Calculated properties

a film of tetragonal TiAl (110) on rhombohedral RbTmO₂ (0001) was studied in r2SCAN+rVV10 with HSE06 band edges (remark: this method failed a lab check: a barrier's change between two metals on one substrate; 4f levels left out), where its φBn equals 4.37 eV and its φBp equals 0.74 eV. Within r2SCAN with HSE06 band edges, a ZrAl₃ contact on CdSe (0001̄) (remark: this method failed its lab check) is found to have a φBn of 0.15 eV and a φBp of 1.26 eV. Within r2SCAN with HSE06 band edges, a Mg₂Er contact on AlGaN₂ (101̄0) (remark: this method failed its lab check; 4f levels left out) is found to have a φBn of 1.24 eV and a φBp of 2.95 eV. a film of cubic Au (111) on hexagonal Li₃As (0001) was studied in r2SCAN+rVV10 with HSE06 band edges (remark: this method failed a lab check: a barrier's change between two metals on one substrate), where its φBn equals 0.43 eV and its φBp equals 0.65 eV. the Ag (001)/wurtzite-structured GaN (112̄0) interface was studied in r2SCAN+rVV10 with HSE06 band edges, where its φBn equals 1.24 eV. When Ag on GaN is measured, the Schottky barrier for electrons is 0.82 eV (n-type, I-V). a Co₂Si contact on InGaP₂ (001) was studied in r2SCAN with HSE06 band edges (remark: this method failed a lab check: a barrier's change between two contacts on one III–V crystal; this method failed a lab check: a barrier's change between two nitrides or other such compounds on Si or Ge), where its φBn equals 0.92 eV and its φBp equals 0.82 eV. Within r2SCAN+rVV10 with HSE06 band edges, a film of hexagonal Ta₂GaC (0001) on orthorhombic Mg₂SiO₄ (101) (remark: this method failed a lab check: a barrier's change between two metals on one substrate) is found to have a φBn of 2.14 eV and a φBp of 4.65 eV. Within r2SCAN with hybrid band edges, an amorphous Zn₀.₈Ti₀.₂O₁.₂/GaN stack (remark: a learned potential made the glass; this method failed a lab check: barrier for electrons) is found to have a ΔEc (Zn₀.₈Ti₀.₂O₁.₂ relative to GaN) of 0.204 eV. Pb on diamond(111) was studied in r2SCAN with HSE06 band edges (remark: this method failed its lab check), where its φBn equals 4.13 eV and its φBp equals 1.17 eV. In the lab, Pb on C (diamond) shows a Schottky barrier for holes of 0.8 eV ((001) face, hydrogen-terminated surface, I-V). Within r2SCAN with HSE06 band edges, VPd3 on AlN(10-10) (remark: this method failed its lab check) is found to have a φBn of 2.82 eV and a φBp of 2.79 eV. a Zn contact on BeTe (001) was studied in r2SCAN with HSE06 band edges (remark: this method failed a lab check: a barrier's change between two contacts on one III–V crystal; this method failed a lab check: a barrier's change between two nitrides or other such compounds on Si or Ge), where its φBn equals 1.60 eV and its φBp equals 0.81 eV. Within r2SCAN with HSE06 band edges, a CuS₂ contact on 6H-SiC (0001̄) (remark: this method failed its lab check) is found to have a φBn of 0.98 eV and a φBp of 1.93 eV. an amorphous Al₀.₇Mg₀.₃O₁.₃₅/GaN stack was studied in r2SCAN with hybrid band edges (remark: a learned potential made the glass; this method failed a lab check: barrier for electrons), where its ΔEc (Al₀.₇Mg₀.₃O₁.₃₅ relative to GaN) equals 1.977 eV. an ErSb contact on InGaAs₂ (110) was studied in r2SCAN with HSE06 band edges (remark: this method failed a lab check: a barrier's change between two contacts on one III–V crystal; this method failed a lab check: a barrier's change between two nitrides or other such compounds on Si or Ge; 4f levels left out), where its φBn equals -0.09 eV and its φBp equals 0.61 eV. amorphous Al0.5In0.5O1.09N0.27 on GaN was studied in r2SCAN with hybrid band edges (remark: a learned potential made the glass; this method failed a lab check: barrier for electrons), where its ΔEc (Al₀.₅In₀.₅O₁.₀₉N₀.₂₇ relative to GaN) equals -0.757 eV. PdSb on Ge(110) was studied in r2SCAN with HSE06 band edges (remark: this method failed its lab check), where its φBn equals 0.67 eV and its φBp equals -0.02 eV.